{"formula": "RbZnP3O9", "sg": "R3", "xc": "DFT (r2SCAN)", "density [g/cm³]": 2.97, "energy above competing phases [meV/atom]": -11, "cohesive energy [eV/atom]": 5.02}
{"formula": "stibivanite (VSb2O5)", "sg": "C2/c", "xc": "DFT (PBEsol)", "strongest hopping in the frontier d bands [eV]": 0.154, "spread of the frontier d orbitals' levels [eV]": 0.00, "width of the frontier d band [eV]": 0.74, "dimensions in which the strong hoppings join the ions": 1}
{"formula": "Ra2LaTaO6", "sg": "P-3m1", "xc": "r2SCANh", "calculated band gap [eV]": 4.52}
{"formula": "AuScP2Se6", "sg": "P-31c", "xc": "r2SCAN+rVV10", "magnetic moment [μB/atom]": 0.00}
{"formula": "AcNbO4", "sg": "I41/a", "xc": "DFT (r2SCAN)", "electronic permittivity by r2SCAN": 4.00}
{"formula": "MgV2O4", "sg": "I41/a", "case": "element: Li", "xc": "r2SCAN+U", "mean voltage of filling it with Li [V]": 1.52}
{"formula": "SrRh4SbAs2", "sg": "P4/mmm", "case": "non-spin-polarized", "xc": "DFT (r2SCAN)", "shear modulus [GPa]": 43, "Young's modulus [GPa]": 113}
{"formula": "WOsB4", "sg": "P-6m2", "xc": "DFT (r2SCAN)", "density [g/cm³]": 12.50, "energy above competing phases [meV/atom]": 61, "cohesive energy [eV/atom]": 7.11, "states at Fermi level [per eV per atom]": 0.29}